Calculated properties

Mg14NiVO16 (P4/mmm) by r²SCAN+U => Mg root mean square displacement (1D RMSD) at 0 K 0.047 Å, Ni root mean square displacement (1D RMSD) at 0 K 0.037 Å, V root mean square displacement (1D RMSD) at 0 K 0.036 Å, O root mean square displacement (1D RMSD) at 0 K 0.051 Å
tetragonal yttrium orthovanadate (No. 141) by r²SCAN => Y root mean square displacement (1D RMSD) at 0 K 0.035 Å, V root mean square displacement (1D RMSD) at 0 K 0.037 Å, O root mean square displacement (1D RMSD) at 0 K 0.061 Å
tetragonal ordered Mg₀.₅Zn₀.₅Se (No. 122) by r²SCAN+rVV10 => Mg root mean square displacement (1D RMSD) at 0 K 0.060 Å, Zn root mean square displacement (1D RMSD) at 0 K 0.049 Å, Se root mean square displacement (1D RMSD) at 0 K 0.044 Å
trigonal SrIr₂P₂ (No. 154) by r²SCAN => Sr root mean square displacement (1D RMSD) at 0 K 0.040 Å, Ir root mean square displacement (1D RMSD) at 0 K 0.028 Å, P root mean square displacement (1D RMSD) at 0 K 0.042 Å
LaMnOTe2 (C2/m) by r²SCAN => La root mean square displacement (1D RMSD) at 0 K 0.037 Å, Mn root mean square displacement (1D RMSD) at 0 K 0.048 Å, O root mean square displacement (1D RMSD) at 0 K 0.061 Å, Te root mean square displacement (1D RMSD) at 0 K 0.040 Å
orthorhombic caesium manganate (No. 62) by r²SCAN+U => Cs root mean square displacement (1D RMSD) at 0 K 0.048 Å, Mn root mean square displacement (1D RMSD) at 0 K 0.046 Å, O root mean square displacement (1D RMSD) at 0 K 0.077 Å
tetragonal BeCdSi₂As₄ (No. 82) by r²SCAN => Be root mean square displacement (1D RMSD) at 0 K 0.071 Å, Cd root mean square displacement (1D RMSD) at 0 K 0.042 Å, Si root mean square displacement (1D RMSD) at 0 K 0.048 Å, As root mean square displacement (1D RMSD) at 0 K 0.040 Å
rhombohedral Mg₃IrO₆ (No. 148) by r²SCAN => Mg root mean square displacement (1D RMSD) at 0 K 0.051 Å, Ir root mean square displacement (1D RMSD) at 0 K 0.026 Å, O root mean square displacement (1D RMSD) at 0 K 0.054 Å
LuFeO₃ orthoferrite by r²SCAN+U => Lu root mean square displacement (1D RMSD) at 0 K 0.031 Å, Fe root mean square displacement (1D RMSD) at 0 K 0.037 Å, O root mean square displacement (1D RMSD) at 0 K 0.054 Å
tetragonal DyMgSn (No. 139) by r²SCAN => Dy root mean square displacement (1D RMSD) at 0 K 0.035 Å, Mg root mean square displacement (1D RMSD) at 0 K 0.060 Å, Sn root mean square displacement (1D RMSD) at 0 K 0.037 Å
trigonal BTGS (No. 150) by r²SCAN => Ba root mean square displacement (1D RMSD) at 0 K 0.037 Å, Ga root mean square displacement (1D RMSD) at 0 K 0.037 Å, Ta root mean square displacement (1D RMSD) at 0 K 0.029 Å, Si root mean square displacement (1D RMSD) at 0 K 0.042 Å, O root mean square displacement (1D RMSD) at 0 K 0.059 Å
ZrAs2O7 (C2/c) by r²SCAN => Zr root mean square displacement (1D RMSD) at 0 K 0.035 Å, As root mean square displacement (1D RMSD) at 0 K 0.037 Å, O root mean square displacement (1D RMSD) at 0 K 0.063 Å